Computed values

## monoclinic RuCrCa₂O₆ (No. 14)
r²SCAN+U results
bulk modulus: 185 GPa